Compound, Symmetry, System, Method, Remark, Result
clean Si(001)-2×1 having a lone carbon atom in the subsurface position just under the site, -, "reaction AsH3(g) → AsH2* + H* (dissociative adsorption) at the two atoms of one dimer (bare Si and bare Si), 2.36 nm² surface cell", r2SCAN+rVV10, -, As-Si distance at the transition state (a bond that the reaction forms) 2.42 Å; H-Si distance at the transition state (a bond that the reaction forms) 2.24 Å; As-H distance at the transition state (a bond that the reaction breaks) 1.61 Å; lower bound on the transition state's imaginary frequency 857 cm-1
CH₃C(O)O* dissociation to CH₂C(O)O* + H* at the (211) surface of rhodium, -, -, harmonic transition-state theory on RPBE//rev-vdW-DF2, -, "log10 of the forward rate constant in s⁻¹ (200 °C) -4.3; log10 of the forward rate constant in s⁻¹ (300 °C) -1.5; log10 of the forward rate constant in s⁻¹ (400 °C) 0.5; log10 of the backward rate constant in s⁻¹ (300 °C, per site at unit coverages) 6.6"
SiF₂* → SiF* + F* on the Si-terminated TaSi₂(101̄2) surface, -, -, r2SCAN+rVV10//rev-vdW-DF2, the same calculation in rev-vdW-DF2 missed its lab check; the surface itself rearranges, activation barrier from the adsorbed reactant 0.50 eV; energy of the transition state relative to the gas-phase reactant -1.61 eV
formation of cyclo[CH₂CH₂CH₂CH₂CH₂CH]* and H* from cyclo[CH₂CH₂CH₂CH₂CH₂CH₂]* on the Mo(111) facet, -, -, RPBE//rev-vdW-DF2, not checked against measurements, reaction energy (each species adsorbed separately) 0.03 eV
aqueous Ti-O scission with the HF/H₃O⁺ pair as the etchant (TiF₃-OTi(OH)₃ cluster for TiO₂), -, "reactants plus 3 explicit H2O, preformed etchant complex conc. 1 M, incoming group attaches to the metal first", r2SCAN-D4/SMD//B3LYP-D4, "this method missed its lab check; the change with temperature is unreliable; the metal has fewer neighbors than in many solids, so may react far more easily than its film; the metal may hold too few waters; ωB97M-V's barriers on metals are below measured ones; forms with a further bridge, which can be much lower, were left out", "log10 of the Eyring rate per bond in s⁻¹ (80 °C, 1 mol/L of preassociated etchant) 5.5"
(2×1) Si₀.₅Ge₀.₅(100) with one hydrogen atom chemisorbed on each atom of the surface dimers, -, "etch step (*Ge)2(*SiH)GeH + Br(g) → (*Ge)2(*SiH)Ge• + HBr(g) (Br• taking H), 1.22 nm² surface cell", RPBE//r2SCAN+rVV10, not checked against measurements; one random arrangement of the alloy, desorption energy of the gaseous product -0.01 eV
a-InGaZnO₄ (cooling rate 270 K/ps), -, "H atom (neighbours Ga at 1.54 Å (which has 3 O); nearest O at 2.70 and 2.80 Å) at an O vacancy holding one H (charge -1; as H on metal; the missing O was bonded to 2 In and 1 Ga; nearest metals In at 1.8 Å, Ga at 2.1 Å, In at 2.4 Å, In at 3.5 Å and Ga at 3.5 Å)", HSE06 on r2SCAN geometries, "such values missed their lab check, which had only other elements; a learned potential made the glass; it may ionize in a larger cell; metals trap two of the electrons, and in HSE06 such forms are almost never as stable as charge +1", quadrupole coupling C_Q of ²H 0.081 MHz; field-gradient asymmetry η 0.01
Sr-doped polar orthorhombic HfO₂ (Pca2₁) with Sr on 3.12% of cation sites and charge-compensating vacancies on 1.56% of O sites, -, "single-domain (111) epitaxial film at -2% in-plane biaxial strain, single Hf₃₁SrO₆₃ SQS, 1 ∥ long axis, 3 ∥ polarization defined relative to the fluorite phase", LDA, not checked against measurements, "piezoelectric constant d33,f of a clamped film (along its normal) -3.08 pm/V"
gaseous SiH(NEt2), -, name: (diethylamido)hydridosilicon, PBE0-D3(BJ)//ωB97X-D3(BJ), not checked against measurements; more diffuse functions might bind the anion more, adiabatic electron affinity 0.20 eV; anion vertical detachment energy 0.25 eV
cubic Y₂O₃, Ia3̄, P-on-O substitution (P_O), HSE, a further charge may be stable; not checked against measurements, highest stable charge 5 e; lowest stable charge -1 e
GaP, F4̄3m, "γ-line for a rigid shift of 1/2[11̄0] on the (111) plane, shuffle set, n = 2×10²⁰ cm⁻³", PBEsol on r2SCAN geometries, not checked against measurements, unstable stacking fault energy (relaxed only along the normal) 1313 mJ/m²
"amorphous multicomponent oxide with In, Ga and Zn cations in a mole ratio of 2:3:1", -, "O atom (bonded to 3 Ga and 1 Zn; 3.47 Å from the defect) at an O vacancy (charge +2; the missing O was bonded to 1 In and 2 Ga; nearest metals In at 2.1 Å, Ga at 2.3 Å, Ga at 2.5 Å, Ga at 2.6 Å and Ga at 3.5 Å)", LAK on r2SCAN geometries, "such values missed their lab check; a learned potential made the glass; the sign means little, as η is near 1", quadrupole coupling C_Q of ¹⁷O 2.16 MHz
the gas-phase reaction Ru(CO)3(tBu-dad) → Ru(CO)2(tBu-dad) + CO, -, "tBu-dad: 1,4-di-tert-butyl-1,4-diazabutadiene", a collision-limit estimate on r2SCAN-D4//PBE0-D3(BJ), not checked against measurements; the functionals disagree widely; the program warned about an electronic state; a ground state's spin is unsure, log10 of an upper bound on the high-pressure rate constant in s⁻¹ (200 °C) -1.1; log10 of an upper bound on the high-pressure rate constant in s⁻¹ (300 °C) 2.3; log10 of an upper bound on the high-pressure rate constant in s⁻¹ (400 °C) 4.7
wurtzite GaN with In on 16.7% of the cation sites, -, "(0001) film at +2% biaxial strain, one quasi-random Ga40In8N48 cell", r2SCAN+rVV10, -, volume per cation site 24.55 Å³; c/a ratio 1.576; mean internal parameter u 0.3826; mean in-plane stress (positive if tensile) 7.6 GPa
MoCl₅ on AlN(0001) with 75% of top Al sites capped by NH₂ and 25% by NH₃, -, 1.00 intact molecules per nm², HSE06-D3//r2SCAN+rVV10, "not checked against measurements; the gap nearly closes, so it's sensitive to the cell and method; the slab has an unscreened polarization field; at best metastable, as a reacted form is lower in r2SCAN+rVV10", adsorption energy (negative if bound) -0.63 eV
"amorphous multicomponent oxide with In, Ga and Zn cations in a mole ratio of 10:1:1", -, "O atom (bonded to 4 In; to 3 In without the defect; 3.56 Å from the defect) at interstitial H (charge -1; as H on metal; nearest metals In at 1.8 Å, In at 1.8 Å, In at 3.2 Å, In at 3.3 Å and In at 3.5 Å)", r²SCAN, "not checked against measurements; a learned potential made the glass; usually not the lowest form at this charge; includes a lasting rearrangement of the glass; without the cell's charged background, about 0.2 eV higher per unit of positive charge; with the core hole its sign may differ", initial-state O 1s binding-energy shift (relative to its element's mean in the defect-free film) -0.42 eV; initial-state O 1s binding-energy shift (relative to the same atom without the defect) 0.10 eV
free-standing 2H-WSe₂ monolayer with Ag at the Se site, -, -, HSE, "such sites, shapes and spins missed their lab check", "net spin moment (charge -1) 2 μB; distance from the Ag atom to its nearest neighbour, W (charge -1) 2.83 Å; Bader charge of the Ag atom (charge -1) 0.03 e"
Ag, Fm3̄m, "self-supporting film (orientation (100), thickness 0.62 nm), number of atomic layers: 3, T: 300 K, transport axis: [001]", PBEsol + non-self-consistent spin-orbit coupling on rescaled r2SCAN geometries, not checked against measurements, ballistic conductance per width 7.31 G₀/nm; ballistic conductance per cross-sectional area 0.932 ×10¹⁵ S/m²; ratio to the bulk's ballistic conductance per area 1.07; ratio to the bulk's conductivity (at the same constant relaxation time) 0.950
Co, Fm3̄m, "O_i–O_i defect pair, 108-site supercell, pair separation 2.46 Å, 2 common host neighbors, each O coordinated by 6 Co, ferromagnetic alignment", RPBE on rescaled r2SCAN geometries, not checked against measurements, binding energy (positive if they attract) 0.219 eV
"dried amorphous SiO2, with strained, exposed Si and 1.4 free OH per nm²", -, "C atom (in C8H11O2Si; bonded to 3 H and O; one of 2 alike) of reacted SiPh(OMe)3 (split into C8H11O2Si (on O) and CH3O (on Si)), coverage 0.69 per nm²", r2SCAN ΔSCF on r2SCAN+rVV10 geometries, "not checked against measurements; one small patch, and a learned potential made the glass; the surface is metastable, as it has a lower form; other products may be lower", core-level C 1s binding-energy shift (relative to C bonded to 3 H and O in gaseous SiPh(OMe)3) -0.86 eV; initial-state part of the C 1s shift (relative to C bonded to 3 H and O in gaseous SiPh(OMe)3) -0.31 eV; final-state (screening) part of the C 1s shift (relative to C bonded to 3 H and O in gaseous SiPh(OMe)3) -0.55 eV
bare Cu(111), -, "reaction AlMe2(OiPr) → AlMe(OiPr)* + Me* (AlMe2(OiPr) = isopropoxodimethylaluminium) at a full inhibitor layer of butanethiol (bound by BuSH → C4H9S* + ½ H2; 6.1 per nm²), less one molecule per cell,, 1.48 nm² cell, gas at 10 Pa", transition-state theory on optB88-vdW//r2SCAN+rVV10, "not checked against measurements; the product can fall back, so it assumes a further step that takes 1 s; with estimated vibrations", "log10 of the net rate per site in s⁻¹, ignoring competing reactions (150 °C) -9.9; log10 of the net rate per site in s⁻¹, ignoring competing reactions (250 °C) -10.8; log10 of the net rate per site in s⁻¹, ignoring competing reactions (350 °C) -11.4"
monoclinic ZrO2, P21/c, Cd on Zr's site, r²SCAN, this charge state isn't settled, Bader charge of the Cd atom (defect charge +1) 1.36 e
gaseous BH, -, name: boron monohydride, PBE0-D3(BJ)//ωB97X-D3(BJ), not checked against measurements, vertical electron affinity 0.37 eV
amorphous HfO2 with 6.7 OH per nm², -, "inhibitor layer of pyrrole (bound by pyrrole + OH* → C4H4N* + H2O), 1.19 nm² cell", optB88-vdW//r2SCAN+rVV10, r2SCAN+rVV10 missed its lab check on layers' densities and losses; one patch of a glass that a learned potential made, reaction energy per added molecule (from 0 to 0.8 per nm²) 0.17 eV; reaction energy per added molecule (from 0.8 to 1.7 per nm²) 0.49 eV; reaction energy per added molecule (from 1.7 to 2.5 per nm²) 0.64 eV